Computed values

- vanadium pentoxide (010) (space group #59), thickness t = 17.4 Å: r²SCAN ionisation energy 6.50 eV